First-principles data

ordered Mg<sub>0.5</sub>Zn<sub>0.5</sub>S (space group #122), (110) face, film thickness 7.8 Å
functional: HSE06 hybrid DFT
theoretical band gap: 4.02 eV